PBEsol+U+V (U and V by linear response) run on VCrP2S6 in C2, element: Cr finished: largest atomic magnetic moment from PBEsol+U+V = 3.49 μB
PBEsol+U+V (U and V by linear response) run on ilmenite-type sodium manganese trichloride, element: Mn finished: largest atomic magnetic moment from PBEsol+U+V = 4.50 μB
PBEsol+U+V (U and V by linear response) run on TcCoLi2O4 in C2, element: Tc finished: largest atomic magnetic moment from PBEsol+U+V = 2.56 μB
PBEsol+U+V (U and V by linear response) run on MnV3O12H12 in P1, element: V finished: largest atomic magnetic moment from PBEsol+U+V = 4.17 μB
PBEsol+U+V (U and V by linear response) run on Ni5F12 in Cmmm, element: Ni finished: largest atomic magnetic moment from PBEsol+U+V = 1.73 μB
PBEsol+U+V (U and V by linear response) run on MnOF in P41212, element: Mn finished: largest atomic magnetic moment from PBEsol+U+V = 3.44 μB
PBEsol+U+V (U and V by linear response) run on LiFeF6 in R-3, element: Fe finished: largest atomic magnetic moment from PBEsol+U+V = 2.40 μB
PBEsol+U+V (U and V by linear response) run on LiMn2Cr3O8 in R3m, element: Mn finished: largest atomic magnetic moment from PBEsol+U+V = 4.00 μB